First-principles data

Within DFT (r2SCAN), AlScRb2F4Cl4 (#139) is found to have a vt (polycrystal) of 3.141 km s⁻¹ and a θD from elastic constants of 376.1 K.

Sc4CoCu3 intermetallic (#123) was studied in DFT (r2SCAN), where its vt (polycrystal) equals 2.987 km s⁻¹ and its θD from elastic constants equals 388.5 K.